At the rVV10 level, SrSiSn3 (Fmm2) (remark: doubtful: it includes the strain energy of another functional's geometry) shows a heat of formation of -0.11 eV/atom.
According to HSE06 hybrid DFT, AgAlTe₂ (silver aluminum telluride) (I4̄2d) has a calculated lowest direct bandgap of 2.053 eV. In experiments on it, the band gap is 2.27 eV (chalcopyrite, 300 K).
At the DFT (PBEsol) level, AgAl₃As₂Te₂ (P4̄m2) (remark: doubtful) shows a hole effective mass m_h* harmonically averaged over directions of 0.593 m0.
At the TM level, Nb2W (P-3m1) shows a D(E) averaged from about 0.4 eV below to about 0.4 eV above E_F of 0.953 states/eV per atom.
According to PET-MAD-S 1.6 (machine-learned potential), the silver copper thallium sulfide AgCuTl₂S₄ (I4̄2m) has a volume per atom of 23.8 Å³/atom.
At the MACE-MPA-0 (machine-learned potential) level, K2NiF4-type Rb₂MgF₄ (ε_[100] = +2%, uniaxial) (remark: without LO-TO splitting) shows an ω_max(Γ) of 410 cm⁻¹.
At the MACE-MPA-0 (machine-learned potential) level, Ti3Ni (P4/mmm) (remark: without LO-TO splitting) shows an ω_max(Γ) of 259 cm⁻¹.
At the DFT (PBEsol) level, Ba2GaTe4 (P21/m) shows a D(E) averaged from about 0.4 eV below to about 0.4 eV above E_F of 0.085 states/eV per atom, an arithmetic mean of the Voigt and Reuss shear moduli of 14.30 GPa, a VRH Young's modulus of 36.74 GPa, a frequency of the highest optical mode at Γ in the computed cell of 220.2 cm⁻¹, an isotropic Poisson ratio (VRH) of 0.284 and a polycrystalline longitudinal sound velocity of 2.870 km s⁻¹.
At the r2SCAN meta-GGA level, MgGe₂HgTe₄ (P2/m) shows an elastic Debye temperature θ_D of 200.7 K.
According to DFT (PBEsol), Nb₂Mo₂SSe₇ (P3m1) has a D(E) averaged from about 0.4 eV below to about 0.4 eV above E_F of 0.402 states/eV per atom.
According to PBEsol+D3(BJ), GaAl₂BAs₄ (R3m) has a volume per atom of 20.0 Å³/atom.
According to HSE06 hybrid DFT, the scandium palladium magnesium silicide Sc₃Pd₂Mg₃Si (P6̄2m) has a volume per atom of 19.3 Å³/atom.
According to PET-MAD-S 1.6 (machine-learned potential), hexagonal vanadium diboride (under +1.5% shear between [0001] and [11̄00]) has a lowest optical-branch frequency at the BZ center (negative for an imaginary mode) of 449.0 cm⁻¹.
At the DFT-LDA level, the titanium palladium silicide TiPd₅Si₄ (P4/mmm) (with the lattice vectors of TiRu₅Si₄) shows a D(E) averaged from about 0.2 eV below to about 0.2 eV above E_F of 0.563 states/eV per atom and a largest on-site spin moment of 0.000 Bohr magnetons.
According to PBEsol+D3(BJ), B₃As₂Sb (I4̄m2) (ε_biax = -2% in the (001) plane) has a calculated lowest direct bandgap of 1.018 eV.
At the rVV10 level, NbPtMo2Se8 (Pmm2) shows a bulk modulus K of 46 GPa.